Simulation summary

Task: estimate the r2SCAN result for ScPd4CuGa2 [P4/mmm].
Answer: n(Sc 3d) per atom summed over filled states 1.7, mean energy of the filled scandium 3d states measured from the Fermi level -3.22 eV, n(Pd 4d) per atom summed over filled states 9.3, mean energy of the filled palladium 4d states measured from the Fermi level -3.65 eV, n(Cu 3d) per atom summed over filled states 9.8 and mean energy of the filled copper 3d states measured from the Fermi level -2.58 eV

Q: What does r2SCAN+rVV10 give for La4BBrCl4 [C2/m]?
A: The n(La 5d) per atom summed over filled states is 1.9, the mean energy of the filled lanthanum 5d states measured from the Fermi level is -2.62 eV, the n(La 4f) per atom summed over filled states is 0.1, the mean energy of the filled lanthanum 4f states measured from the Fermi level is -2.78 eV, the n(B 2p) per atom summed over filled states is 2.4 and the mean energy of the filled boron 2p states measured from the Fermi level is -1.00 eV.

Task: estimate the r2SCAN+U result for MnPtCr2O8 [Cmmm].
Answer: n(Mn 3d) per atom summed over filled states 4.8, mean energy of the filled manganese 3d states measured from the Fermi level -4.66 eV, n(Pt 5d) per atom summed over filled states 7.4, mean energy of the filled platinum 5d states measured from the Fermi level -4.69 eV, n(Cr 3d) per atom summed over filled states 4.0 and mean energy of the filled chromium 3d states measured from the Fermi level -3.19 eV

Task: estimate the r2SCAN result for YZr2Pd9 [P4/mmm].
Answer: n(Y 4d) per atom summed over filled states 2.0, mean energy of the filled yttrium 4d states measured from the Fermi level -3.02 eV, n(Zr 4d) per atom summed over filled states 2.8, mean energy of the filled zirconium 4d states measured from the Fermi level -3.29 eV, n(Pd 4d) per atom summed over filled states 9.3 and mean energy of the filled palladium 4d states measured from the Fermi level -3.21 eV

Q: What does r2SCAN give for AgIn2Al [R3m]?
A: The n(Ag 4d) per atom summed over filled states is 9.8, the mean energy of the filled silver 4d states measured from the Fermi level is -5.50 eV, the n(In 5s) per atom summed over filled states is 1.2, the mean energy of the filled indium 5s states measured from the Fermi level is -5.12 eV, the n(In 5p) per atom summed over filled states is 1.9 and the mean energy of the filled indium 5p states measured from the Fermi level is -3.84 eV.

Q: What does r2SCAN give for LaRhCuSn2 [P4/nmm]?
A: The n(La 5d) per atom summed over filled states is 2.1, the mean energy of the filled lanthanum 5d states measured from the Fermi level is -2.22 eV, the n(La 4f) per atom summed over filled states is 0.2, the mean energy of the filled lanthanum 4f states measured from the Fermi level is -1.51 eV, the n(Rh 4d) per atom summed over filled states is 8.5 and the mean energy of the filled rhodium 4d states measured from the Fermi level is -2.36 eV.

Task: estimate the r2SCAN result for LaY3Ag4 [P4/mmm].
Answer: n(La 5d) per atom summed over filled states 2.3, mean energy of the filled lanthanum 5d states measured from the Fermi level -1.59 eV, n(La 4f) per atom summed over filled states 0.1, mean energy of the filled lanthanum 4f states measured from the Fermi level -1.39 eV, n(Y 4d) per atom summed over filled states 2.1 and mean energy of the filled yttrium 4d states measured from the Fermi level -1.90 eV

Q: What does r2SCAN give for cascandite (CaScSi3O8(OH))?
A: The n(Sc 3d) per atom summed over filled states is 1.1, the occupied Sc 3d band centre relative to the VBM is -2.47 eV, the n(H 1s) per atom summed over filled states is 0.3, the occupied H 1s band centre relative to the VBM is -6.52 eV, the n(Si 3p) per atom summed over filled states is 0.9 and the occupied Si 3p band centre relative to the VBM is -4.13 eV.

Q: What does r2SCAN give for ThPa2O7 [R-3m]?
A: The n(Pa 5f) per atom summed over filled states is 1.4, the occupied Pa 5f band centre relative to the VBM is -1.64 eV, the n(O 2p) per atom summed over filled states is 4.6 and the occupied O 2p band centre relative to the VBM is -2.09 eV.

Task: estimate the r2SCAN result for BaCoIrP2 [I-4m2].
Answer: n(P 3p) per atom summed over filled states 3.9 and mean energy of the filled phosphorus 3p states measured from the Fermi level -4.75 eV

Task: estimate the r2SCAN result for Y5Ni2Ga [I4/mcm].
Answer: n(Y 4d) per atom summed over filled states 2.1, mean energy of the filled yttrium 4d states measured from the Fermi level -1.60 eV, n(Ni 3d) per atom summed over filled states 8.9, mean energy of the filled nickel 3d states measured from the Fermi level -1.95 eV, n(Ga 4s) per atom summed over filled states 1.2 and mean energy of the filled gallium 4s states measured from the Fermi level -6.18 eV

Task: estimate the r2SCAN result for KAgSeF6 [P312].
Answer: n(F 2p) per atom summed over filled states 5.5 and occupied F 2p band centre relative to the VBM -3.77 eV